Calculated properties

1. As1 La1 P1 Rh2 (space group I4mm): DFT (LDA) DOS near E$_F$ (about ±0.2 eV) 0.710 states/eV per atom
2. Ta1 Ti1 Zn1 (space group P4/nmm): hybrid DFT (HSE06) DOS near E$_F$ (about ±0.2 eV) 0.494 states/eV per atom